Formula, Case, Functional, Remark, ¹¹⁵In NQCC (C_Q) [MHz]
low-density amorphous InGaZnO4 (5.24 g/cm³), "In atom (bonded to 5 O at 2.02 to 2.57 Å), melt-quench model no. 1, without defects", LAK on r²SCAN geometries, "such values missed their lab check, which had only other elements; a learned potential made the glass", 257